We ran GGA-PBEsol on MoPd4 in I4/m (remark: without LO-TO splitting) and found that its highest zone-center phonon frequency is 220 cm-1.
We ran GGA-PBEsol on ordered Cd0.2Zn0.8S0.2Se0.8 in R3m and found that its elastic constant C13 is 40.25 GPa, its elastic constant C33 is 118.2 GPa, its elastic constant C44 is 21.68 GPa, its Poisson's ratio (Hill average) is 0.323, its longitudinal speed of sound in a polycrystal is 4.301 km/s and its transverse speed of sound in a polycrystal is 2.202 km/s.
We ran r²SCAN on AuPt2Zn in I-4m2 (-3% (001) biaxial strain, out-of-plane dimension fixed) and found that its lowest optical phonon at the zone centre (negative if imaginary) is 101.5 cm⁻¹.
We ran rVV10 on BCl3 in P63/m (at 4 GPa) and found that its calculated band gap is 3.92 eV.
We ran GGA-PBEsol on Mn2Fe2HfZrSi4 in C222 (+1.8% shear strain between [010] and [001]) and found that its density of states within about 0.2 eV of the Fermi level is 0.610 states/eV per atom, its spin polarisation near the Fermi level is -33.32 %, its largest spin moment on one atom is 1.923 μB, its energy relative to the unstrained cell is 1.319 meV/atom and its shear stress is 1.759 GPa.
We ran r²SCAN on Li2NaInI4 in P2/m and found that its static dielectric constant is 22.8.
When IrAuIn2 in Fm-3m is calculated with PET-MAD-S 1.6 (machine-learned potential) (remark: without LO-TO splitting), the highest zone-center phonon frequency is 155 cm-1.
We ran PBEsol+SOC on HfTi2Cu3 in P-3m1 and found that its density of states within about 0.2 eV of the Fermi level is 0.901 states/eV per atom, its largest spin moment on one atom is 0.711 μB and its largest orbital moment on one atom, in size is 0.017 μB.
When Ru2CoAl3 in P-3m1 is calculated with HSEsol, the density of states within about 0.2 eV of the Fermi level is 0.299 states/eV per atom.
We ran GGA-PBEsol on SrCdH2O2F2 in Pm and found that its bulk modulus is 69 GPa.
When Sr2As2O2Te2Se in C2/m is calculated with MACE-MPA-0 (machine-learned potential), the elastic Debye temperature is 194.2 K.
When Ti2Pb in Cmcm is calculated with GGA-PBEsol (remark: without LO-TO splitting), the highest zone-center phonon frequency is 253 cm-1.
When Ta2NbWRu2 in Cmmm is calculated with HSE06 (remark: without LO-TO splitting), the highest zone-center phonon frequency is 242 cm-1.
We ran optB88-vdW on V4In3 in P6/mmm (at the lattice parameters of Ti4In3) (remark: doubtful) and found that its net magnetic moment is 0.44 μB/atom.
When Ti3CuAl2 in Pm is calculated with r²SCAN, the density of states within about 0.2 eV of the Fermi level is 0.632 states/eV per atom, the Drude plasma energy (mean over directions) is 2.563 eV and the resistivity times mean free path, ρλ (mean over directions) is 23.21 10⁻¹⁶ Ω m².
When CsTiO6I in P312 is calculated with PBEsol+DMFT, the largest lasting moment of a d shell in the paramagnet is 0.029 μB and the largest instantaneous moment of a d shell is 1.146 μB.
We ran mBEEF on K4PdPtH4 in Cmmm and found that its formation energy is -0.35 eV/atom.
We ran r2SCAN+D4 on Zn4SeS2Te in Cm (+2.4% uniaxial strain along [100]) and found that its energy relative to the unstrained cell is 3.263 meV/atom and its uniaxial stress, positive in tension is 1.970 GPa.
We ran vdW-DF-cx on PtPdNi4 in F-43m and found that its calculated band gap is 0.00 eV.
When Sr2Au2NiO2Se2 in I4/mmm (at the lattice parameters of Sr2Ag2NiO2Se2) is calculated with r²SCAN, the density of states within about 0.2 eV of the Fermi level is 0.152 states/eV per atom, the spin polarisation near the Fermi level is -61.44 % and the largest spin moment on one atom is 1.462 μB.
When CaBe2P2 in P-3m1 is calculated with r²SCAN, the formation energy is -0.85 eV/atom.
When Ge5Sn in Imm2 is calculated with GGA-PBEsol, the lowest optical phonon at the zone centre (negative if imaginary) is 59.06 cm⁻¹, the mean lattice thermal conductivity at 300 K is 22.05 W/(m K) and the mean lattice thermal conductivity at 300 K with a single isotope of each element is 23.80 W/(m K).
We ran GGA-PBEsol on ErPdSn in P-62m and found that its formation energy is -0.94 eV/atom.
When Hf2GeS4Se2 in Cm (-1.5% uniaxial strain along [010]) is calculated with rVV10 (remark: doubtful: the gap is so narrow that the bands may be crossed or inverted), the calculated band gap is 0.09 eV.
We ran GGA-PBEsol on AlB2N3 in Cmc2_1 (+1% equibiaxial strain in (001)) (remark: without LO-TO splitting) and found that its highest zone-center phonon frequency is 1086 cm-1.
When BeTe in F-43m is calculated with DSH, the calculated band gap is 2.94 eV. In experiments on BeTe (F-43m), the band gap is 2.8 eV (zinc blende, 300 K, indirect, optical reflection).
We ran r²SCAN on TiSi3C4 in R3m and found that its lattice constant a is 3.128 Å, its lattice constant c is 31.18 Å, its density is 3.397 g/cm³ and its mean distance to the nearest neighbour is 1.904 Å.
When RbScGeCl6 in P312 is calculated with vdW-DF-cx, the volume is 30.2 Å³/atom.
We ran rVV10 on CaPdAlGe in R3m and found that its formation energy is -0.59 eV/atom.
We ran SevenNet-0 (machine-learned potential) on CuHg2InSe4 in I-4 (-0.5% equibiaxial strain in (001)) and found that its lowest optical phonon at the zone centre (negative if imaginary) is 24.67 cm⁻¹.
When ordered Ta0.5Nb0.5Pd2 in Pmmm is calculated with r2SCAN+SOC, the formation energy is -0.45 eV/atom.
We ran PET-OMat-S (machine-learned potential) on Cu10SnGe in C2/m and found that its volume is 13.0 Å³/atom.